First-principles data

TiO₂:P,N (rutile, 2 P_Ti + 2 N_O in 8 f.u.), stress-free C2 phase, most stable arrangement tested, ideal rutile frame with a ≤ b, single-domain state at fixed strain and 0 K by r2SCAN+rVV10 with PBEsol's Born charges and ε∞ (remark: this method missed its lab check; the rutile cell is partly reconstructed; the cell is polar, so this may be a frozen ferroelectric's response; undoped rutile TiO2 comes out much too soft) → mean static relative permittivity 31.0, a-axis static dielectric constant 21.2, total (electronic + ionic) dielectric constant along b 21.2, static dielectric constant along c 50.5